Task: estimate the harmonic transition-state theory on r²SCAN+rVV10//rev-vdW-DF2 result for the reaction Hf(N(CH3)2)3(NH2)* → Hf(N(CH3)2)2(NH2)* + N(CH3)2* on Hf/N-terminated HfN(100) (remark: the same calculation in rev-vdW-DF2 missed its lab check on barriers; the program warned about an electronic state).
Answer: lg(k_rev/s⁻¹) at 300 °C, site-normalised, unit coverages 5.7

Task: estimate the r²SCAN+rVV10 result for the reaction O-H* + GaMe3 → O-GaMe2* + CH4 (first ligand exchange) on α-cristobalite SiO2(101) surface with a single-silanol density of 4.9 nm⁻² (1.63 nm² cell).
Answer: d(H–C) at the TS (bond formed) 1.47 angstrom, d(Ga–O) at the TS (bond formed) 2.15 angstrom, R(O-H) in the transition-state geometry, bond broken 1.19 angstrom, R(Ga-C) in the transition-state geometry, bond broken 2.14 angstrom and lower bound on ν_imag at the transition state 1093 1/cm